Relaxed structures from a DFT study of Si on C's site at the C core of the basal 90° Shockley partial in SiC (P63mc)

They can include metastable forms and reference structures, such as a clean host or a free molecule. Learned potentials proposed many of the starting structures, and made any amorphous part.

The defect in the dipole's cell (C447Si449, charge +2), relaxed in r2SCAN:
896
Lattice="19.5304 -20.1947 -1.4829 17.7455 20.1947 1.5496 0 0 12.3107" pbc="T T T"
C 7.012 -2.976 -0.093
Si 5.329 -2.266 -0.081
C 19.1 -17.969 -0.003
Si 20.907 -17.345 0.002
C 20.985 -15.451 0.014
C 15.688 -15.418 0.006
Si 17.467 -14.793 0.013
Si 22.782 -14.825 0.018
C 17.499 -12.903 0.025
C 22.816 -12.92 0.034
Si 15.738 -12.267 0.023
Si 21.044 -12.285 0.033
Si 26.394 -12.318 0.048
C 10.432 -10.41 0.021
C 15.735 -10.391 0.033
C 21.053 -10.389 0.043
Si 13.963 -9.769 0.03
Si 19.273 -9.758 0.041
C 8.65 -7.957 -0.005
C 13.939 -7.893 0.04
Si 10.419 -7.349 0.025
Si 15.696 -7.254 0.048
C 10.413 -5.501 0.04
C 31.801 -5.314 0.035
Si 6.933 -4.857 -0.035
Si 28.182 -4.615 0.047
C 33.712 -2.808 0.016
C 28.181 -2.647 0.028
Si 31.948 -2.159 0.001
C 26.4 -10.399 0.053
Si 24.62 -9.753 0.051
C 19.251 -7.861 0.053
C 24.615 -7.834 0.061
C 29.97 -7.828 0.053
Si 21.023 -7.233 0.059
Si 26.397 -7.192 0.064
C 15.648 -5.373 0.064
C 20.972 -5.339 0.074
C 26.384 -5.266 0.075
Si 12.145 -4.817 0.058
Si 17.396 -4.728 0.071
Si 22.739 -4.7 0.082
C 12.105 -2.939 0.09
C 17.293 -2.836 0.087
C 22.633 -2.801 0.105
Si 10.347 -2.412 0.106
Si 15.5 -2.219 0.087
Si 20.801 -2.193 0.097
Si 26.289 -2.125 0.114
C 15.312 -0.332 0.096
C 20.601 -0.306 0.113
Si 13.509 0.287 0.113
Si 18.784 0.323 0.1
C 26.113 -0.214 0.238
Si 24.059 0.411 0.15
C 9.988 -0.58 0.369
C 8.454 -0.55 1.055
Si 4.848 0.347 1.323
C 4.396 -2.957 1.432
Si 7.896 -2.39 1.427
C 29.653 -0.217 1.401
Si 18.249 -17.329 1.537
C 18.328 -15.439 1.549
Si 14.839 -14.764 1.548
Si 7.768 -7.363 1.527
C 7.785 -5.519 1.502
Si 2.71 -2.232 1.482
Si 29.215 -2.094 1.534
C 2.986 -0.33 1.48
C 34.862 -0.291 1.518
Si 36.677 0.335 1.535
Si 31.454 0.397 1.495
C 4.975 2.219 1.457
C 31.586 2.281 1.531
Si 6.852 2.733 1.466
Si 33.37 2.895 1.544
C 6.848 4.659 1.509
C 8.644 7.225 1.549
C 12.21 9.782 1.548
Si 10.431 10.433 1.542
C 15.793 12.309 1.536
C 21.096 12.273 1.541
Si 17.578 12.926 1.536
Si 22.872 12.87 1.535
Si 12.237 12.97 1.532
C 22.909 14.74 1.511
C 17.631 14.82 1.521
Si 19.422 15.443 1.519
Si 14.088 15.482 1.518
C 19.535 17.344 1.501
Si 17.798 17.992 1.501
C 23.663 -15.471 1.551
Si 20.114 -14.81 1.554
C 25.493 -12.95 1.579
C 14.858 -12.886 1.56
C 20.151 -12.911 1.568
Si 13.095 -12.258 1.559
Si 18.385 -12.278 1.567
Si 23.717 -12.298 1.575
C 13.087 -10.396 1.567
C 18.389 -10.391 1.577
C 23.727 -10.391 1.586
Si 11.313 -9.793 1.564
Si 16.614 -9.759 1.575
Si 21.944 -9.756 1.585
Si 27.293 -9.754 1.595
C 11.298 -7.931 1.57
C 16.588 -7.871 1.587
C 21.93 -7.85 1.597
C 27.295 -7.824 1.6
Si 13.052 -7.287 1.582
Si 18.352 -7.241 1.594
Si 23.708 -7.215 1.602
Si 29.079 -7.186 1.594
C 13.02 -5.415 1.6
C 18.299 -5.354 1.609
C 23.671 -5.31 1.616
C 29.093 -5.249 1.587
Si 9.541 -4.908 1.579
Si 14.758 -4.75 1.606
Si 20.056 -4.716 1.616
Si 25.449 -4.655 1.62
Si 30.923 -4.675 1.577
C 9.564 -3.08 1.616
C 14.674 -2.861 1.627
C 19.946 -2.822 1.632
C 30.996 -2.767 1.554
C 25.375 -2.739 1.642
Si 12.9 -2.259 1.63
Si 18.135 -2.203 1.629
Si 23.509 -2.17 1.641
Si 34.657 -2.189 1.55
C 17.945 -0.317 1.64
Si 16.131 0.311 1.644
Si 21.443 0.343 1.645
C 10.581 2.117 1.587
C 15.956 2.204 1.62
C 21.268 2.228 1.623
C 26.442 2.393 1.643
Si 12.354 2.797 1.602
Si 17.714 2.839 1.616
Si 22.994 2.885 1.637
Si 28.166 3.044 1.574
C 12.266 4.693 1.583
C 17.627 4.726 1.595
C 22.933 4.76 1.6
C 28.184 4.877 1.554
Si 8.647 5.296 1.55
Si 14.043 5.343 1.585
Si 19.386 5.365 1.595
Si 24.67 5.434 1.593
Si 29.953 5.467 1.56
C 14.004 7.247 1.569
C 19.345 7.255 1.577
C 24.651 7.298 1.573
C 29.957 7.328 1.567
Si 12.215 7.87 1.56
Si 17.563 7.878 1.572
Si 22.872 7.893 1.575
Si 28.184 7.932 1.566
C 17.55 9.768 1.556
C 22.858 9.76 1.561
Si 15.776 10.406 1.551
Si 21.088 10.39 1.557
Si 26.399 10.381 1.56
C 12.725 -0.37 1.658
C 23.292 -0.281 1.674
Si 10.948 0.219 1.717
Si 26.683 0.566 1.909
Si 8.42 0.214 2.839
Si 28.852 0.566 2.886
Si 6.937 -4.91 3.03
C 7.001 -3.075 2.957
Si 5.242 -2.526 3.016
C 32.244 -0.268 3.026
Si 2.068 0.314 3.006
C 7.847 2.098 2.983
C 2.245 2.207 3.018
Si 4.065 2.826 3.015
Si 5.943 5.323 3.039
Si 22.046 15.364 3.033
C 16.877 17.36 3.04
C 19.099 -17.972 3.074
Si 20.902 -17.346 3.078
C 20.985 -15.452 3.091
C 15.691 -15.42 3.083
Si 17.467 -14.796 3.09
Si 22.78 -14.824 3.094
C 17.5 -12.904 3.102
C 22.815 -12.919 3.109
Si 15.74 -12.267 3.101
Si 21.044 -12.285 3.109
Si 26.392 -12.319 3.123
C 10.43 -10.408 3.1
C 15.736 -10.39 3.111
C 21.052 -10.389 3.121
C 26.4 -10.399 3.13
Si 13.963 -9.767 3.109
Si 19.273 -9.758 3.119
Si 24.62 -9.753 3.128
C 8.646 -7.948 3.081
C 13.94 -7.891 3.119
C 19.252 -7.861 3.131
C 24.616 -7.832 3.139
C 29.972 -7.83 3.133
Si 10.414 -7.335 3.109
Si 15.696 -7.253 3.128
Si 21.023 -7.232 3.137
Si 26.398 -7.187 3.141
C 10.402 -5.48 3.126
C 15.647 -5.371 3.145
C 31.807 -5.321 3.117
Si 12.131 -4.793 3.135
Si 28.178 -4.593 3.121
C 33.726 -2.815 3.094
C 28.173 -2.605 3.093
Si 10.315 -2.321 3.148
Si 31.967 -2.161 3.084
Si 34.042 0.352 3.06
C 34.205 2.242 3.077
C 29.024 2.407 3.071
Si 9.637 2.767 3.106
Si 30.78 2.962 3.08
C 9.571 4.67 3.1
C 14.951 4.714 3.131
C 20.286 4.735 3.137
C 25.553 4.835 3.133
C 30.817 4.826 3.09
Si 11.353 5.322 3.116
Si 16.721 5.355 3.131
Si 22.035 5.384 3.136
Si 27.303 5.48 3.103
C 11.326 7.236 3.101
C 16.679 7.251 3.113
C 22.002 7.264 3.116
C 27.3 7.333 3.103
Si 9.539 7.865 3.09
Si 14.892 7.875 3.108
Si 20.222 7.88 3.113
Si 25.523 7.918 3.111
C 9.54 9.788 3.082
C 14.883 9.774 3.092
C 20.206 9.76 3.097
C 25.514 9.773 3.103
Si 13.106 10.415 3.086
Si 18.434 10.396 3.093
Si 23.737 10.38 3.098
C 23.738 12.248 3.082
C 13.121 12.33 3.073
C 18.447 12.288 3.078
Si 14.915 12.941 3.072
Si 20.222 12.898 3.077
C 14.964 14.84 3.058
C 20.266 14.78 3.059
Si 16.768 15.46 3.057
C 20.973 -5.338 3.151
C 26.384 -5.258 3.152
Si 17.395 -4.726 3.15
Si 22.741 -4.697 3.158
C 12.076 -2.905 3.162
C 17.288 -2.834 3.168
C 22.637 -2.797 3.176
Si 15.493 -2.217 3.172
Si 20.804 -2.191 3.171
Si 26.235 -2.086 3.198
Si 5.848 -0.427 3.184
C 10.143 -0.424 3.23
C 15.288 -0.331 3.196
C 20.61 -0.305 3.181
Si 13.469 0.285 3.225
Si 18.789 0.324 3.175
C 13.266 2.179 3.165
C 18.621 2.214 3.158
C 23.877 2.259 3.175
Si 15.038 2.823 3.156
Si 20.366 2.852 3.16
Si 25.57 2.982 3.177
Si 24.067 0.373 3.252
C 25.857 -0.226 3.351
C 7.449 -0.553 4.186
C 29.629 -0.197 4.427
Si 7.746 -2.389 4.505
Si 31.417 0.39 4.545
Si 6.811 2.745 4.525
Si 18.245 -17.331 4.615
C 18.328 -15.44 4.627
C 23.649 -15.445 4.643
Si 14.837 -14.767 4.622
Si 20.113 -14.81 4.632
C 14.857 -12.888 4.636
C 20.152 -12.911 4.645
Si 13.095 -12.259 4.634
Si 18.385 -12.278 4.644
C 13.087 -10.396 4.644
Si 11.312 -9.791 4.64
C 11.298 -7.93 4.645
Si 7.766 -7.349 4.618
C 7.772 -5.495 4.602
Si 9.516 -4.849 4.645
C 4.363 -2.973 4.599
C 30.992 -2.762 4.628
Si 2.669 -2.24 4.577
Si 34.659 -2.19 4.629
Si 29.209 -2.06 4.599
C 2.796 -0.332 4.59
C 34.866 -0.293 4.602
Si 36.672 0.331 4.615
C 4.91 2.234 4.586
C 31.591 2.277 4.603
Si 33.367 2.889 4.617
Si 28.17 3.035 4.623
C 6.833 4.664 4.569
C 28.183 4.876 4.629
Si 8.639 5.289 4.628
Si 29.953 5.465 4.632
C 8.641 7.22 4.627
C 14.001 7.243 4.648
C 29.957 7.328 4.643
Si 12.212 7.867 4.642
Si 28.184 7.934 4.644
C 12.209 9.78 4.629
C 17.549 9.765 4.635
C 22.856 9.761 4.64
Si 10.431 10.432 4.622
Si 15.775 10.404 4.63
Si 21.085 10.386 4.635
Si 26.398 10.386 4.642
C 15.792 12.307 4.615
C 21.089 12.267 4.62
Si 17.576 12.923 4.614
Si 22.863 12.866 4.618
Si 12.239 12.967 4.613
C 22.89 14.736 4.6
C 17.629 14.817 4.599
Si 19.421 15.434 4.596
Si 14.094 15.478 4.596
C 19.535 17.337 4.575
Si 17.796 17.989 4.574
C 17.992 19.887 4.552
C 25.491 -12.947 4.655
Si 23.714 -12.297 4.653
C 18.388 -10.391 4.655
C 23.726 -10.39 4.664
Si 16.614 -9.758 4.653
Si 21.943 -9.756 4.663
Si 27.292 -9.754 4.672
C 16.589 -7.87 4.665
C 21.929 -7.851 4.674
C 27.295 -7.822 4.677
Si 13.05 -7.281 4.656
Si 18.352 -7.24 4.671
Si 23.706 -7.215 4.679
Si 29.078 -7.181 4.669
C 13.013 -5.407 4.672
C 18.298 -5.352 4.686
C 23.667 -5.312 4.693
C 29.089 -5.24 4.66
Si 14.75 -4.744 4.684
Si 20.056 -4.715 4.692
Si 25.444 -4.655 4.699
Si 30.92 -4.669 4.653
C 9.494 -2.968 4.671
C 14.651 -2.852 4.706
C 19.946 -2.82 4.708
C 25.357 -2.75 4.727
Si 12.863 -2.248 4.715
Si 18.134 -2.201 4.707
Si 23.492 -2.163 4.724
C 17.943 -0.315 4.716
Si 16.125 0.312 4.728
Si 21.428 0.339 4.731
Si 4.531 0.372 4.717
C 10.534 2.123 4.697
C 15.954 2.204 4.7
C 21.259 2.228 4.703
C 26.438 2.39 4.708
Si 12.328 2.782 4.699
Si 17.712 2.838 4.695
Si 22.988 2.881 4.706
C 12.255 4.683 4.664
C 17.626 4.725 4.674
C 22.929 4.76 4.678
Si 14.035 5.337 4.667
Si 19.386 5.364 4.672
Si 24.665 5.44 4.669
C 19.345 7.254 4.654
C 24.647 7.303 4.653
Si 17.562 7.876 4.65
Si 22.871 7.895 4.653
C 12.587 -0.367 4.787
C 23.23 -0.282 4.764
Si 10.711 0.224 4.841
Si 26.629 0.546 4.941
Si 7.216 0.214 5.882
Si 28.828 0.552 5.915
Si 6.904 -4.866 6.125
C 6.944 -3.001 6.077
Si 5.255 -2.277 6.108
C 32.225 -0.265 6.096
Si 1.986 0.32 6.127
Si 34.025 0.351 6.135
C 7.644 2.092 6.068
C 2.221 2.215 6.108
C 29.012 2.397 6.137
Si 4.039 2.865 6.117
Si 30.772 2.953 6.143
Si 5.934 5.329 6.117
C 14.965 14.838 6.138
C 20.255 14.773 6.143
Si 16.767 15.458 6.137
C 16.878 17.359 6.119
C 19.086 -17.969 6.161
Si 20.89 -17.34 6.166
C 15.688 -15.421 6.16
C 20.979 -15.446 6.174
Si 17.465 -14.796 6.167
Si 22.773 -14.811 6.181
C 17.499 -12.905 6.18
C 22.813 -12.911 6.192
Si 15.738 -12.267 6.177
Si 21.041 -12.282 6.188
Si 26.391 -12.319 6.202
C 10.429 -10.409 6.176
C 15.735 -10.391 6.188
C 21.051 -10.388 6.199
C 26.399 -10.399 6.207
Si 13.963 -9.767 6.185
Si 19.272 -9.757 6.197
Si 24.619 -9.752 6.206
C 8.647 -7.949 6.16
C 13.939 -7.89 6.194
C 19.25 -7.861 6.208
C 24.615 -7.833 6.216
C 29.97 -7.829 6.209
Si 10.411 -7.328 6.174
Si 15.696 -7.251 6.204
Si 21.022 -7.233 6.214
Si 26.397 -7.188 6.218
C 10.393 -5.469 6.181
C 15.644 -5.368 6.219
C 20.97 -5.339 6.229
C 26.382 -5.262 6.228
C 31.804 -5.319 6.194
Si 12.126 -4.796 6.211
Si 17.393 -4.724 6.226
Si 22.737 -4.699 6.236
Si 28.175 -4.589 6.194
C 12.057 -2.912 6.24
C 17.283 -2.831 6.243
C 33.721 -2.813 6.172
C 28.164 -2.605 6.165
Si 15.482 -2.214 6.247
Si 31.959 -2.156 6.156
C 5.426 -0.368 6.153
C 13.26 2.175 6.246
C 18.617 2.215 6.237
C 34.202 2.24 6.155
C 23.872 2.26 6.249
Si 9.535 2.678 6.197
Si 15.032 2.819 6.236
Si 20.362 2.853 6.236
Si 25.566 2.982 6.233
C 9.526 4.62 6.183
C 14.947 4.711 6.21
C 20.285 4.736 6.216
C 25.55 4.837 6.207
C 30.814 4.821 6.164
Si 11.325 5.293 6.195
Si 16.718 5.352 6.209
Si 22.033 5.384 6.212
Si 27.303 5.479 6.173
C 11.314 7.219 6.179
C 16.677 7.249 6.192
C 22.001 7.265 6.195
C 27.299 7.333 6.18
Si 9.533 7.861 6.168
Si 14.89 7.872 6.186
Si 20.221 7.88 6.192
Si 25.523 7.919 6.189
C 9.538 9.786 6.16
C 14.883 9.771 6.171
C 20.205 9.759 6.177
C 25.513 9.775 6.182
Si 13.106 10.414 6.166
Si 18.432 10.394 6.172
Si 23.738 10.383 6.177
C 13.122 12.327 6.154
C 18.442 12.286 6.157
C 23.737 12.252 6.163
Si 14.914 12.939 6.152
Si 20.217 12.894 6.157
Si 22.033 15.356 6.158
C 22.626 -2.802 6.257
Si 10.284 -2.364 6.255
Si 20.797 -2.189 6.251
Si 26.226 -2.088 6.269
C 15.266 -0.329 6.27
C 20.587 -0.305 6.263
Si 13.429 0.282 6.306
Si 18.78 0.324 6.255
Si 24.042 0.371 6.315
C 25.832 -0.228 6.419
C 9.838 -0.535 6.501
C 8.239 -0.557 7.189
C 29.608 -0.203 7.496
Si 7.857 -2.39 7.572
Si 31.393 0.392 7.608
C 4.905 2.195 7.643
Si 6.757 2.774 7.614
Si 18.24 -17.328 7.699
C 23.651 -15.46 7.715
C 18.323 -15.438 7.708
Si 14.835 -14.767 7.698
Si 20.11 -14.808 7.714
C 14.856 -12.888 7.713
C 20.15 -12.91 7.725
C 25.488 -12.944 7.737
Si 13.093 -12.26 7.711
Si 18.384 -12.278 7.722
Si 23.713 -12.292 7.733
C 13.086 -10.397 7.721
C 18.388 -10.39 7.733
C 23.725 -10.387 7.742
Si 11.312 -9.791 7.714
Si 16.614 -9.759 7.73
Si 21.942 -9.755 7.741
Si 27.291 -9.755 7.749
C 11.296 -7.927 7.714
C 16.588 -7.87 7.741
Si 7.763 -7.348 7.692
Si 13.05 -7.284 7.731
Si 18.352 -7.24 7.748
Si 29.076 -7.183 7.745
C 7.77 -5.493 7.672
C 13.012 -5.412 7.746
C 29.086 -5.242 7.735
Si 9.53 -4.897 7.732
Si 30.916 -4.669 7.728
C 4.389 -2.897 7.651
C 30.983 -2.762 7.704
Si 2.671 -2.224 7.655
Si 34.643 -2.189 7.713
Si 29.199 -2.067 7.668
C 2.846 -0.323 7.653
C 34.829 -0.291 7.697
Si 4.652 0.301 7.654
Si 36.641 0.335 7.714
C 31.583 2.276 7.677
Si 33.361 2.889 7.691
Si 28.167 3.037 7.68
C 6.815 4.68 7.659
C 12.243 4.672 7.741
C 28.182 4.875 7.703
Si 8.627 5.283 7.708
Si 14.027 5.331 7.742
Si 24.666 5.438 7.743
Si 29.952 5.464 7.703
C 8.638 7.217 7.705
C 13.996 7.239 7.726
C 19.344 7.254 7.733
C 24.648 7.301 7.731
C 29.956 7.327 7.72
Si 12.207 7.861 7.718
Si 17.561 7.876 7.729
Si 22.871 7.895 7.731
Si 28.183 7.932 7.72
C 12.207 9.776 7.705
C 17.549 9.765 7.714
C 22.857 9.761 7.718
Si 10.43 10.432 7.698
Si 15.774 10.404 7.708
Si 21.085 10.387 7.714
Si 26.398 10.386 7.719
C 15.791 12.306 7.694
C 21.09 12.268 7.699
Si 17.574 12.923 7.694
Si 22.864 12.864 7.703
Si 12.238 12.968 7.689
C 22.889 14.727 7.693
C 17.623 14.817 7.681
Si 19.412 15.436 7.681
Si 14.09 15.479 7.674
C 19.513 17.335 7.669
Si 17.777 17.989 7.665
C 17.938 19.887 7.662
C 21.927 -7.851 7.752
C 27.293 -7.824 7.754
Si 23.705 -7.217 7.757
C 18.297 -5.352 7.763
C 23.664 -5.314 7.771
Si 14.748 -4.745 7.759
Si 20.055 -4.715 7.77
Si 25.441 -4.661 7.773
C 9.539 -3.064 7.775
C 14.647 -2.853 7.78
C 19.944 -2.82 7.788
C 25.349 -2.757 7.801
Si 12.855 -2.253 7.79
Si 18.131 -2.201 7.784
Si 23.485 -2.168 7.799
C 17.937 -0.315 7.795
C 23.213 -0.285 7.834
Si 16.117 0.311 7.8
Si 21.415 0.339 7.804
C 10.509 2.091 7.77
C 15.953 2.203 7.776
C 21.258 2.229 7.78
C 26.43 2.398 7.771
Si 12.309 2.77 7.77
Si 17.711 2.838 7.772
Si 22.985 2.884 7.775
C 17.625 4.725 7.752
C 22.929 4.761 7.755
Si 19.385 5.365 7.75
C 12.563 -0.373 7.862
Si 10.676 0.193 7.964
Si 26.602 0.555 7.967
Si 7.464 0.21 8.895
Si 28.776 0.566 8.941
C 6.994 -2.976 9.141
C 5.589 -0.363 9.092
C 7.68 2.106 9.126
C 19.094 -17.968 9.238
Si 20.9 -17.342 9.243
C 15.683 -15.418 9.239
Si 17.464 -14.793 9.246
C 8.647 -7.949 9.234
Si 6.924 -4.851 9.197
C 28.151 -2.617 9.238
Si 5.31 -2.259 9.158
Si 31.935 -2.16 9.238
C 32.158 -0.261 9.192
Si 2.027 0.322 9.188
Si 34.005 0.358 9.23
C 2.224 2.216 9.186
C 34.188 2.243 9.238
C 29.007 2.392 9.202
Si 4.043 2.84 9.18
Si 30.766 2.957 9.207
C 30.811 4.821 9.24
Si 5.93 5.335 9.202
Si 9.533 7.861 9.245
C 9.537 9.786 9.237
C 14.882 9.771 9.248
Si 13.104 10.413 9.242
Si 18.435 10.398 9.249
C 23.738 12.248 9.243
C 13.12 12.328 9.231
C 18.449 12.293 9.235
Si 14.913 12.941 9.23
Si 20.225 12.907 9.234
C 14.96 14.84 9.218
C 20.269 14.794 9.221
Si 22.048 15.404 9.219
Si 16.762 15.46 9.218
C 16.864 17.36 9.207
C 20.982 -15.448 9.252
Si 22.777 -14.817 9.254
C 17.497 -12.903 9.258
C 22.814 -12.915 9.268
Si 15.737 -12.268 9.255
Si 21.042 -12.283 9.266
Si 26.392 -12.319 9.282
C 10.431 -10.409 9.252
C 15.735 -10.391 9.266
C 21.051 -10.388 9.277
C 26.399 -10.4 9.286
Si 13.963 -9.769 9.261
Si 19.272 -9.757 9.274
Si 24.62 -9.753 9.284
C 13.939 -7.893 9.269
C 19.251 -7.861 9.286
C 24.614 -7.834 9.294
C 29.969 -7.829 9.285
Si 10.417 -7.344 9.256
Si 15.695 -7.253 9.28
Si 21.022 -7.232 9.292
Si 26.396 -7.191 9.296
C 10.406 -5.496 9.268
C 15.645 -5.37 9.295
C 20.972 -5.338 9.307
C 26.378 -5.264 9.306
C 31.799 -5.313 9.273
Si 12.135 -4.81 9.291
Si 17.393 -4.726 9.303
Si 22.739 -4.699 9.315
Si 28.17 -4.601 9.268
C 12.08 -2.927 9.324
C 17.284 -2.833 9.319
C 22.633 -2.799 9.341
C 33.704 -2.806 9.255
Si 10.313 -2.4 9.344
Si 15.485 -2.216 9.32
Si 20.8 -2.19 9.331
Si 26.22 -2.116 9.336
C 15.268 -0.331 9.341
C 20.598 -0.304 9.347
Si 18.786 0.324 9.332
C 13.258 2.172 9.315
C 18.622 2.215 9.314
C 23.873 2.263 9.324
Si 9.549 2.691 9.271
Si 15.031 2.819 9.308
Si 20.365 2.854 9.313
Si 25.567 2.985 9.291
C 9.532 4.625 9.261
C 14.946 4.71 9.285
C 20.286 4.736 9.294
C 25.553 4.832 9.288
Si 11.326 5.295 9.272
Si 16.717 5.353 9.285
Si 22.034 5.385 9.289
Si 27.307 5.472 9.25
C 11.314 7.219 9.258
C 16.676 7.25 9.269
C 22.001 7.265 9.273
C 27.301 7.326 9.26
Si 14.888 7.871 9.262
Si 20.221 7.881 9.27
Si 25.524 7.916 9.267
C 20.206 9.761 9.255
C 25.514 9.771 9.259
Si 23.738 10.381 9.256
C 25.807 -0.243 9.447
Si 13.433 0.28 9.373
Si 24.005 0.378 9.37
C 9.896 -0.567 9.619
C 8.316 -0.555 10.305
C 29.341 -0.189 10.621
Si 4.759 0.294 10.636
C 7.776 -5.493 10.746
C 4.423 -2.885 10.708
Si 7.889 -2.386 10.657
Si 2.7 -2.221 10.72
C 2.922 -0.322 10.699
Si 31.403 0.434 10.715
C 4.938 2.188 10.699
Si 6.786 2.767 10.684
C 6.826 4.676 10.734
C 19.523 17.341 10.745
Si 17.785 17.991 10.742
C 17.965 19.89 10.732
Si 18.245 -17.326 10.773
C 23.661 -15.46 10.785
C 18.325 -15.437 10.784
Si 14.837 -14.766 10.781
Si 20.112 -14.808 10.79
C 25.494 -12.951 10.817
C 14.855 -12.889 10.792
C 20.15 -12.91 10.802
Si 13.093 -12.261 10.79
Si 18.384 -12.277 10.8
Si 23.716 -12.298 10.811
C 13.088 -10.399 10.798
C 18.388 -10.39 10.81
C 23.727 -10.391 10.82
Si 11.314 -9.796 10.793
Si 16.614 -9.759 10.807
Si 21.944 -9.756 10.818
Si 27.292 -9.755 10.827
C 11.301 -7.937 10.796
C 16.587 -7.871 10.818
C 21.929 -7.851 10.829
C 27.294 -7.824 10.832
Si 7.765 -7.349 10.766
Si 13.053 -7.29 10.81
Si 18.352 -7.241 10.826
Si 23.707 -7.216 10.835
Si 29.077 -7.186 10.822
C 13.02 -5.42 10.825
C 18.298 -5.354 10.84
C 29.084 -5.246 10.812
Si 9.539 -4.911 10.812
Si 14.754 -4.749 10.837
Si 20.056 -4.716 10.848
Si 30.908 -4.664 10.807
C 30.958 -2.739 10.784
Si 34.65 -2.187 10.787
Si 29.147 -2.1 10.765
C 34.853 -0.29 10.763
Si 36.67 0.336 10.784
C 10.53 2.086 10.841
C 15.96 2.204 10.848
C 31.564 2.295 10.762
C 26.448 2.364 10.845
Si 12.323 2.773 10.843
Si 17.715 2.839 10.847
Si 33.363 2.898 10.774
Si 28.183 3.013 10.753
C 12.25 4.675 10.817
C 17.628 4.726 10.828
C 22.931 4.762 10.833
C 28.182 4.852 10.786
Si 8.635 5.288 10.785
Si 14.032 5.333 10.819
Si 19.386 5.366 10.827
Si 24.668 5.436 10.824
Si 29.951 5.458 10.781
C 8.64 7.22 10.783
C 13.998 7.241 10.803
C 19.345 7.255 10.81
C 24.649 7.298 10.809
C 29.954 7.321 10.798
Si 12.209 7.864 10.794
Si 17.562 7.878 10.805
Si 22.871 7.893 10.809
Si 28.183 7.933 10.797
C 12.208 9.778 10.781
C 17.55 9.768 10.79
C 22.857 9.759 10.795
Si 10.43 10.432 10.775
Si 15.775 10.405 10.784
Si 21.088 10.392 10.791
Si 26.398 10.385 10.796
C 15.793 12.308 10.771
C 21.096 12.276 10.775
Si 17.577 12.926 10.771
Si 22.868 12.879 10.775
Si 12.236 12.97 10.767
C 17.628 14.82 10.758
C 22.9 14.754 10.757
Si 19.419 15.443 10.757
Si 14.085 15.483 10.753
C 23.669 -5.311 10.85
Si 25.447 -4.661 10.856
C 9.559 -3.082 10.86
C 14.662 -2.857 10.859
C 19.945 -2.822 10.865
C 25.37 -2.746 10.891
Si 12.879 -2.259 10.869
Si 18.135 -2.203 10.859
Si 23.498 -2.17 10.885
C 12.607 -0.374 10.939
C 17.948 -0.317 10.867
C 23.254 -0.279 10.928
Si 16.137 0.311 10.866
Si 21.425 0.342 10.892
Si 26.425 0.562 10.943
C 21.265 2.229 10.86
Si 22.99 2.89 10.855
Si 10.734 0.182 11.051
Si 7.54 0.213 11.985
C 5.657 -0.368 12.106
C 32.2 -0.258 12.247
Si 29.043 0.587 12.224
C 7.717 2.106 12.199
Si 4.07 2.844 12.244
Si 2.093 0.318 12.252
Si 34.028 0.358 12.289
C 2.25 2.212 12.259
C 34.194 2.245 12.311
C 28.987 2.386 12.313
Si 9.583 2.704 12.34
Si 30.783 2.967 12.317
C 9.545 4.635 12.335
C 30.805 4.821 12.325
Si 5.944 5.322 12.283
Si 11.337 5.304 12.348
Si 27.31 5.474 12.332
C 11.319 7.226 12.335
C 16.679 7.252 12.345
C 27.302 7.327 12.335
Si 9.537 7.865 12.321
Si 14.892 7.875 12.339
Si 20.222 7.881 12.347
Si 25.524 7.916 12.343
C 9.539 9.788 12.314
C 14.883 9.774 12.324
C 20.207 9.762 12.331
C 25.514 9.769 12.335
Si 13.106 10.416 12.318
Si 18.437 10.4 12.326
Si 23.739 10.38 12.33
C 23.74 12.248 12.313
C 13.121 12.33 12.306
C 18.452 12.295 12.311
Si 14.914 12.942 12.306
Si 20.23 12.911 12.311
C 14.962 14.842 12.293
C 20.279 14.8 12.296
Si 22.062 15.412 12.288
Si 16.765 15.461 12.293
C 16.87 17.362 12.281
C 13.283 2.179 12.384
C 18.621 2.214 12.391
C 23.888 2.273 12.403
Si 15.046 2.826 12.382
Si 20.366 2.854 12.393
Si 25.587 2.978 12.416
C 14.954 4.716 12.362
C 20.287 4.736 12.371
C 25.561 4.825 12.36
Si 16.722 5.356 12.362
Si 22.035 5.384 12.369
C 22.001 7.264 12.35
C 18.007 19.89 13.801
